Task: estimate the LDA result for Y3RhZn2 (space group P4/mmm) (remark: doubtful: it includes the strain energy of another functional's geometry).
Answer: E_f -0.5 eV per atom

Task: estimate the rev-vdW-DF2 result for TiPtSn2S8 (space group P2/m, #10).
Answer: E_f -0.7 eV per atom

Task: estimate the OFR2 result for lead ferrotantalate (space group P4/mmm, #123) (remark: not the ground state; doubtful: it includes the strain energy of another functional's geometry).
Answer: E_f -1.9 eV per atom

Q: What does SOGGA11 give for VCu3 (space group Pmmn, #59)?
A: The E_f is 0.1 eV per atom.

Task: estimate the LDA result for MgPd5Ag2 (space group I4/mmm, #139).
Answer: E_f -0.3 eV per atom

Q: What does PBEsol give for La3SeO3 (space group R-3, #148)?
A: The E_f is -3.1 eV per atom.

Q: What does PBEsol give for Al3Y3AgCuCd (space group P-6, #174)?
A: The E_f is -0.5 eV per atom.

Task: estimate the PET-OMat-S+D3(BJ) (machine-learned potential) result for LuAgSe2 (space group P-421m, #113).
Answer: E_f -1.2 eV per atom

Task: estimate the SevenNet-l3i5 (machine-learned potential) result for monoclinic NiCo2Se4.
Answer: E_f -0.3 eV per atom

Task: estimate the rSCAN result for Cu2HgPbSeTe3 (space group Cm, #8) (remark: doubtful: it includes the strain energy of another functional's geometry).
Answer: E_f -0.2 eV per atom

Task: estimate the SOGGA result for Pt4CoNiCu8 (space group P2/m) (remark: doubtful: it includes the strain energy of another functional's geometry).
Answer: E_f 0.0 eV per atom

Task: estimate the HSE06 result for Zr3VSe8 (space group R-3m, #166) (remark: doubtful: it includes the strain energy of another functional's geometry).
Answer: E_f -1.3 eV per atom